Calculated properties

* Mg5La2Y (I4/mmm), (110) surface, 10.3 Å film: HSE06 hybrid DFT mean density of states in a window of roughly ±0.2 eV centred on E_F 0.659 states/eV per atom
* CoGe2 (100) surface (C2/m), 3.6 Å film: HISS (remark: doubtful) mean density of states in a window of roughly ±0.2 eV centred on E_F 0.281 states/eV per atom
* AgAlLa4Zn2 (R-3m): mBEEF mean density of states in a window of roughly ±0.2 eV centred on E_F 0.934 states/eV per atom
* AuCu2La, film with its surfaces parallel to the (11-20) planes, about 9 Å thick (on the ordered crystal's own axes), with Ag for the outermost Au: r2SCAN meta-GGA mean density of states in a window of roughly ±0.2 eV centred on E_F 0.574 states/eV per atom